Simulation summary

With r2SCAN meta-GGA, we obtain for Rb2KPOS3 in No. 8 an average volume per atom of 26.7 Å³ per atom.
With r2SCAN+D4, we obtain for Ti$_2$O$_5$C$_2$N$_2$ in P$\bar{1}$, No. 2 an average volume per atom of 13.1 Å³ per atom.
Calculations on PbPdLi$_2$ in F$\bar{4}$3m, No. 216 with r2SCAN meta-GGA yield an average volume per atom of 16.9 Å³ per atom.
Calculations on In$_4$CdRb$_2$As in P4/nmm, No. 129 with DFT (PBEsol) yield an average volume per atom of 30.1 Å³ per atom.
With r2SCAN meta-GGA, we obtain for ordered Mg$_{0.6}$Hg$_{0.4}$ in P4/mbm, No. 127 an average volume per atom of 21.6 Å³ per atom.
Calculations on Li$_2$CsBrCl$_2$ in Immm, No. 71 with r2SCAN+rVV10 yield an average volume per atom of 25.4 Å³ per atom.
With DFT (PBEsol), we obtain for CuPt$_7$Zr$_4$Sc$_4$ in P$\bar{4}$3m, No. 215 an average volume per atom of 17.7 Å³ per atom.
With r2SCAN meta-GGA, we obtain for Bi$_2$Ba$_2$O$_2$S$_3$ in C2/m, No. 12 an average volume per atom of 25.0 Å³ per atom.
With r2SCAN+rVV10, we obtain for ScMoO4 in P-1 an average volume per atom of 11.4 Å³ per atom.
Calculations on Li2AgSn2 in I41/amd with r2SCAN meta-GGA yield an average volume per atom of 21.6 Å³ per atom.
Calculations on NaCu2O3 in Pmmn with r2SCAN meta-GGA yield an average volume per atom of 11.9 Å³ per atom.
Calculations on Hf3F11 in P1 with r2SCAN meta-GGA yield an average volume per atom of 12.9 Å³ per atom.
Calculations on AlPt$_4$Li$_3$ in P$\bar{6}$m2, No. 187 with r2SCAN meta-GGA yield an average volume per atom of 13.7 Å³ per atom.
Calculations on cubic tricesium antimonide with HSE06 hybrid DFT yield an average volume per atom of 49.5 Å³ per atom.
Calculations on SnCdSb$_2$ in P$\bar{4}$m2, No. 115 with r2SCAN+rVV10 yield an average volume per atom of 34.4 Å³ per atom.
Calculations on molybdenum boron carbide in Cmcm, No. 63 with r2SCAN+rVV10 yield an average volume per atom of 10.3 Å³ per atom.